First-principles data

- nickel monosilicide (NiSi) (Pmmn), (010)-oriented surface, film thickness 8.2 Å: vdW-DF2 workfunction 4.83 eV [experimental value: NiSi (Pnma): work function = 4.84 eV (approximate value)]
- SnMoS<sub>2</sub>Se<sub>2</sub> (Pm), 2D form, 2-layer: PBE+D3(BJ) workfunction 5.60 eV
- GeSiCSn(11-20) surface (R3m), film thickness 5.6 Å: PBE workfunction 4.65 eV
- In3Te4 (R-3m), sheet, 1 layer: PBE+D3(BJ) workfunction 4.92 eV
- gallium monophosphide (GaP), thin (110)-oriented layer, thickness ≈ 10 Å, Sb substituted for the outermost P: PBE+D3(BJ) workfunction 3.88 eV
- PtPdAuIn(110) surface (Pmm2), film thickness 7.1 Å: PBEsol workfunction 4.94 eV
- CdSnSb2 (R3m), (11-20) surface, 6.9 Å film: r2SCAN workfunction 4.94 eV
- Zr2GaSb (Amm2), (010) surface, 7.7 Å film: PBEsol workfunction 3.98 eV
- PtSn<sub>2</sub>, thin (111)-oriented layer, thickness ≈ 11 Å, Ru substituted for the outermost Sn: PBEsol workfunction 5.14 eV
- V<sub>2</sub>CN(110) surface (P4/mmm), film thickness 4.1 Å: PBEsol workfunction 3.85 eV
- Ni<sub>3</sub>Ga, thin (111)-oriented layer, thickness t ≈ 8 Å: RPBE workfunction 4.41 eV
- MoNiSi (F-43m), (110) surface, 7.8 Å film: PBEsol workfunction 4.79 eV
- PtNiAl<sub>2</sub>(100) surface (Pmn2<sub>1</sub>), film thickness 6.2 Å: LDA workfunction 4.75 eV
- 2H-niobium(IV) sulfide (P6<sub>3</sub>/mmc), 2D form, 4-layer: rVV10 workfunction 6.24 eV
- diberyllium boride (Be<sub>2</sub>B), thin (111)-oriented layer, thickness t ≈ 11 Å: PBEsol workfunction 4.60 eV
- Ba2AlSb, (010) film, about 10 Å thick (on the ordered crystal's own axes), with Bi for the outermost Sb: PBE workfunction 2.89 eV